First-principles data

a single Ir adatom at a B-type step on Ir(111) with 50% Ru in the edge row, at every other site was studied in RPBE (remark: the added element's arrangement is assumed), where its adatom energy at the step bottom relative to the terrace equals -0.895 eV.